{"formula": "H-precovered Mo(110) (11.4 H per nm²) with adsorbed Mo(C6H6)(CO)3", "case": "1.75 nm² cell", "xc": "rev-vdW-DF2", "shortest Mo(adsorbate)–Mo(surface) bond length [Å]": 2.83, "nearest surface Mo distance from adsorbate C [Å]": 2.18, "nearest surface Mo distance from adsorbate O [Å]": 2.13, "length of the longest Mo-C bond within the adsorbed species [Å]": 2.38, "d_max(C-C) within the adsorbate [Å]": 1.43, "length of the longest C-O bond within the adsorbed species [Å]": 1.36}